DFT results

a free-standing (001) film of 6 cation layers cut from polar orthorhombic (Pca21) ZrO2, polar axis c, 1×2 cell, with 3 × (OH⁻ added on the positive face and H⁺ added on the negative face) per 53 Å² cell | r2SCAN+rVV10 (remark: not checked against measurements) | normalised mid-film polar displacement δ/δ_bulk along the bulk displacement direction: 164 % | size of the in-plane polar shift between the cation and anion sublattices in the middle of the film: 0.041 Å | polar displacement of cations relative to anions at the film center, toward the positive surface: 0.475 Å
the reaction cyclo[CH(O)CHCHCHCH]* → (Cp)* + O* on Mo(111) | optB88-vdW//rev-vdW-DF2 (remark: not checked against measurements) | reaction energy with each species adsorbed separately: -1.45 eV
gas-phase dissociative electron attachment e⁻ + VCl3(OEt) → VCl3 + OEt⁻ | PBE0-D3(BJ)//ωB97X-D3(BJ) (remark: not checked against measurements) | thermochemical threshold Eth(0 K): 1.67 eV
CCHO on Ru(101̄5) | rev-vdW-DF2 | net Bader charge of the adsorbate: -0.95 e | work function change upon adsorption at one adsorbate per 1.35 nm²: -0.01 eV | maximum harmonic vibrational wavenumber of the adsorbate: 3022 cm-1
InGaZnO₄ with an amorphous structure, O atom (bonded to 2 In and 1 Zn; 3.52 Å from the defect) at an O vacancy holding one H (charge -1; as H on metal; the missing O was bonded to 1 In, 1 Ga and 1 Zn; nearest metals In at 1.8 Å, Zn at 1.9 Å, Ga at 2.1 Å, In at 2.7 Å and In at 3.5 Å) | LAK on r2SCAN geometries (remark: such values missed their lab check; a learned potential made the glass; it may ionize in a larger cell; metals trap two of the electrons, and in HSE06 such forms are almost never as stable as charge +1) | ¹⁷O quadrupolar coupling constant C_Q: 4.33 MHz
Ga₂O₃ with an amorphous structure, Ga atom (with a share of the trapped electrons; neighbours O at 1.90, 1.91 and 1.96 Å; nearest metal Ga at 2.49 Å; 1.59 Å from the defect) at an O vacancy holding one H (charge -1; as H on metal; the missing O was bonded to 3 Ga; nearest metals Ga at 1.6 Å, Ga at 1.6 Å, Ga at 2.1 Å, Ga at 3.3 Å and Ga at 3.4 Å) | LAK ΔSCF on r2SCAN geometries (remark: not checked against measurements; a learned potential made the glass; metals trap two of the electrons, and in HSE06 such forms are almost never as stable as charge +1; without the cell's charged background, about 0.2 eV higher per unit of positive charge) | Ga 2p core-level binding energy shift relative to the Ga average in the defect-free film: -0.32 eV
aqueous cleavage of the Si-Si bond of Si(OSiH3)2(SiH3)-SiH3 (a cluster model of silicon under its native oxide) by water, 3 additional explicit water molecules, pure water, direct pathway without an adduct | ωB97M-V/C-PCM//B3LYP-D4 (remark: this method missed its lab check) | activation free energy at 25 °C (largest rise from the reactants or any earlier minimum): 101.5 kJ/mol | log10 of the Eyring rate constant per bond (s⁻¹) in pure water at 25 °C: -5.0
TiN(100) (clean surface), reaction MoO2Cl2 → MoO2Cl* + Cl* at a full inhibitor layer of butylamine (bound by BuNH2 → C4H10N* + ½ H2; 5.6 per nm²), at a gas pressure of 10 Pa, in a 1.78 nm² simulation cell | transition-state theory on optB88-vdW//r2SCAN+rVV10 (remark: not checked against measurements; from a constrained structure, not a true saddle; the inhibitors move aside, over an unknown barrier; the rate leaves out the wait in a deeper state, so may be far too fast; the top may be a constrained point on the way into the layer; with estimated vibrations) | decadic logarithm of the rate coefficient in s⁻¹ for reaction out of the adsorbed state at 400 °C: 7.5
elemental silicon-I, C_Si–Au_Si complex, spin-polarized, total moment 0 μB at charge state +1 and 1 μB at charge state 0 | HSE06 + one-dimensional multiphonon theory (remark: such values missed their lab check badly, and real capture can be far faster) | direct multiphonon hole capture cross-section at 300 K, charge state 0: 3e-15 cm² | direct multiphonon hole capture cross-section at 150 K, charge state 0: 1.4e-15 cm² | direct multiphonon hole capture cross-section at 450 K, charge state 0: 4.4e-15 cm² | hole trapping coefficient at 300 K via direct multiphonon emission, trap charge state 0 prior to capture: 4.7e-08 cm³/s | Ea(σp) near 300 K, q = 0 before capture: 0.03 eV
cubic germanium (Fd3̄m, cubic), uniaxial tension along [111] superimposed on a constant hydrostatic pressure of 8 GPa, other stress components relaxed, stress and strain relative to the hydrostatic state | r2SCAN meta-GGA | transverse strain ε⊥ orthogonal to [11̄0] and the load under an applied tensile strain of 1%: -0.2 % | transverse strain ε⊥ orthogonal to [11̄0] and the load under an applied tensile strain of 2.5%: -0.5 % | transverse strain ε⊥ orthogonal to [11̄0] and the load under an applied tensile strain of 5%: -0.9 % | transverse strain ε⊥ orthogonal to [11̄0] and the load under an applied tensile strain of 7.5%: -1.3 % | transverse strain ε⊥ orthogonal to [11̄0] and the load under an applied tensile strain of 10%: -1.6 % | transverse strain ε⊥ orthogonal to [11̄0] and the load under an applied tensile strain of 12.5%: -1.9 %
amorphous SiO₂ with 4.1 OH/nm², band of the O-H stretch of hydrogen-bonded OH bonded to Si (the lower in wavenumber of 2 such; one mode per cell) at the reacting site after the step O-SiHCl2* + H2O → O-SiHCl(OH)* + HCl (earlier: SiHCl3 binds at O-H and loses Cl as HCl), simulation cell of 1.5 nm² | rev-vdW-DF2 (remark: such values missed their lab check in r2SCAN+rVV10; one small patch, and a learned potential made the glass; the product may have lower forms) | band position (harmonic approximation): 3047 cm-1
gas-phase dissociative electron attachment e⁻ + GaH(NMe2)2 → GaH(NMe2)⁻ + NMe2 | r2SCAN-D4//ωB97X-D3(BJ) (remark: not checked against measurements) | thermochemical threshold Eth(0 K): 1.67 eV
polar orthorhombic (Pca21) HfO2 with Ni on 6.25% of the cation sites and compensating vacancies on 3.12% of the O sites, stress-free, one quasi-random Hf30Ni2O62 cell | r2SCAN+rVV10 | density: 10.153 g/cm^3 | effective IR-active phonon frequency: 308 cm-1
Al(CH₃CH(CH₂)CH₃)2* + TiF₄* → Al(CH₃CH(CH₂)CH₃)2F* + TiF₃* on the Al-terminated γ-TiAl(110) surface | RPBE//rev-vdW-DF2 (remark: no saddle was found on the path) | peak energy of the proposed reaction pathway with respect to the separately adsorbed reactants: 0.55 eV
the gas-phase dissociation TiCl(OEt)⁺ → Ti(OEt) + Cl⁺ | ωB97M-V//ωB97X-D3(BJ) (remark: not checked against measurements; a ground state's spin is unsure) | dissociation energy D_0: 11.22 eV
cubic boron monophosphide, Cl_P | HSE06 hybrid DFT | distance between Cl and its nearest neighbor B in the 0 charge state: 1.97 Å | off-center distance of the Cl dopant, charge state 0: 0.23 Å
HfO2 (Pca21), Al on Hf's site, charge +1, spin 1, about C1 symmetry, nucleus: O with 3 Hf at 2.02 to 2.20 Å, 2.65 Å from the atom with the most spin | PBEsol on HSE06 geometries (remark: a lower, rearranged state exists; the electron may be partly the host's own) | isotropic hyperfine parameter a for ¹⁷O: -3.02 MHz | A_dip(¹⁷O) (A∥ = A_iso + 2A_dip): -6.35 MHz | electric quadrupole interaction constant eQV_zz/h of O-17: 1.63 MHz | Voronoi spin population of the atom: 0.086 electrons
zinc-blende InSb (F-43m), Ni on In's site | r2SCAN+rVV10 with HSE06 band edges (remark: this method missed its lab check) | highest thermodynamically stable charge state: 0.00 e | lowest stable charge state: -1 e
H₂ adsorbed on the Si-terminated Mo₃Si(110) surface | rev-vdW-DF2 (remark: this method missed its lab check on binding energies) | G_ads (harmonic), 10 Pa, 200 °C: 0.65 eV | G_ads (harmonic), 10 Pa, 300 °C: 0.85 eV | G_ads (harmonic), 10 Pa, 400 °C: 1.05 eV
hydrogen transfer from adsorbed SiH₃Cl to the Si-terminated (101̄1) surface of hexagonal MoSi₂ to form adsorbed SiH₂Cl | harmonic transition-state theory on optB88-vdW//rev-vdW-DF2 (remark: the same calculation in rev-vdW-DF2 missed its lab check on barriers; a pose with a barely broken bond is lower; the saddle is mainly another motion than the bond's breaking; further bonds break past the saddle) | log10 of the reverse rate coefficient in s⁻¹ per surface site at 300 °C, for unit coverages of the reacting species: 5.0
isolated neutral C–W atom pair, lowest-energy electronic state found | scalar-relativistic r2SCAN | energy of the second-lowest electron configuration found relative to the lowest at r = 0.5 Å: 0.67 eV | energy of the second-lowest electron configuration found relative to the lowest at r = 0.6 Å: 0.12 eV | energy of the second-lowest electron configuration found relative to the lowest at r = 0.7 Å: 0.69 eV | energy of the second-lowest electron configuration found relative to the lowest at r = 0.8 Å: 0.08 eV | energy of the second-lowest electron configuration found relative to the lowest at r = 1 Å: 0.32 eV | energy of the second-lowest electron configuration found relative to the lowest at r = 1.1 Å: 0.20 eV
CO adsorbed on the Al-terminated RuAl(100) surface | RPBE//rev-vdW-DF2 (remark: the same calculation in rev-vdW-DF2 missed its lab check) | adsorption energy, with more negative values meaning stronger binding: -0.59 eV | ΔE_form with CH₄, H₂O and H₂ gases as the energy reference: 2.13 eV
Cl at the Σ9 (114)[11̄0] symmetric tilt boundary in face-centred cubic Cu, on Cu sites, solute coverage 3.69 atoms/nm² | r2SCAN meta-GGA (remark: a lower structure may exist; the solute changed the boundary's structure) | minimum Cl-Cu internuclear distance: 2.35 Å | nearest-neighbour Cl–Cl spacing (minimum): 2.53 Å | net Bader charge of the Cl solute atom: -0.44 e | increase in normal expansion over the pure, solute-free grain boundary: 0.43 Å
wurtzite gallium mononitride, Nᵢ–Al_Ga complex, charge -1, C1 symmetry, local vibrational mode: the 2nd highest of 8 | PBEsol at r2SCAN's lattice | harmonic wavenumber ν̃: 786 cm-1
reaction AlH(acac)* → Al(acac)* + H* on Rh(111), acac: acetylacetonate | rev-vdW-DF2 (remark: this method puts whole depositions too far uphill) | reaction energy with each species adsorbed separately: 0.01 eV
gas-phase reaction [ZnMeCl]2 → 2 ZnMeCl | ωB97M-V//PBE0-D3(BJ) (remark: not checked against measurements) | 298 K dissociation enthalpy: 64.6 kJ/mol | free energy change ΔG for the reaction at 298 K, 1 bar: 30 kJ/mol | free energy change ΔG for the reaction at 500 K, 1 bar: 3 kJ/mol | free energy change ΔG for the reaction at 700 K, 1 bar: -24 kJ/mol
an adatom of S on free-standing monolayer SnS (puckered) | rev-vdW-DF2 | equilibrium charge state at midgap: 0.00 e
an isolated pair of neutral Cu and Pt atoms, lowest electronic state found, relative to the separate atoms | scalar-relativistic ωB97M-V (remark: not checked against measurements) | interatomic potential at 0.8 Å: 446.5 eV | interatomic potential at 0.9 Å: 266.8 eV
GaCl₃ on clean NiAl(110), intact molecule, surface coverage 1.08 nm^-2 | r2SCAN+rVV10 (remark: at best metastable, as a reacted form is lower in r2SCAN+rVV10) | E_def(surface): 0.22 eV | adsorbate deformation energy: 2.05 eV | interaction energy of the strained adsorbate and surface in the distortion/interaction analysis: -4.45 eV | nonlocal correlation contribution to the adsorption energy (dispersion): -0.42 eV | adsorption ΔZPE: 0.01 eV | maximum harmonic frequency of the adsorbate: 411 cm-1
the gas-phase ligand exchange Ir(acac)(CO)2 + AlH3 → IrH(CO)2 + AlH2(acac), acac: acetylacetonate | transition-state theory with Eckart tunneling on PW6B95-D3(BJ)//ωB97X-D3(BJ) (remark: not checked against measurements; in ωB97M-V at 300 °C it's limited by collisions, so only an upper bound; part of the path wasn't followed, so the barrier may be higher; overstated, as the saddle lies below the reactants) | log₁₀ of the second-order rate constant (cm³ molecule⁻¹ s⁻¹) in the infinite-pressure limit at 100 °C: -9.4 | log₁₀ of the second-order rate constant (cm³ molecule⁻¹ s⁻¹) in the infinite-pressure limit at 200 °C: -9.4 | log₁₀ of the second-order rate constant (cm³ molecule⁻¹ s⁻¹) in the infinite-pressure limit at 300 °C: -9.5 | log₁₀ of the second-order rate constant (cm³ molecule⁻¹ s⁻¹) in the infinite-pressure limit at 400 °C: -9.9
sublimation Zn2(C10H24N3O)2(Et)2(s) → Zn2(C10H24N3O)2(Et)2(g) (C10H24N3O has SMILES CN(C)CC([O-])(CN(C)C)CN(C)C), P1̄ molecular crystal with 1 formula unit in the primitive unit cell | r2SCAN+rVV10//rev-vdW-DF2 (remark: the same calculation in rev-vdW-DF2 missed its lab check on differences between like compounds) | static sublimation energy without vibrational contributions: 186.4 kJ/mol | heat of sublimation at 298 K: 183.4 kJ/mol
cubic indium monoarsenide (F4̄3m, cubic), Sb solute atom at an As lattice site, coherent TB on (111),, twinned by rotation, not reflection, net charge 0 | r2SCAN meta-GGA (remark: not checked against measurements) | ΔE_seg (site adjacent to the fault plane, nearest position, negative = segregation favored): -0.005 eV | change in fault energy per 1% of sites, estimated for a dilute random solid solution: 0.0 mJ/m²